{"compound": "ReSeTe", "space_group": "Pm", "method": "PBE+D3(BJ)", "density [g/cm³]": 9.764, "mean distance to the nearest neighbour [Å]": 2.577, "lattice constant a [Å]": 6.091, "lattice constant b [Å]": 3.316, "lattice constant c [Å]": 13.35, "β of the conventional cell [°]": 97.73}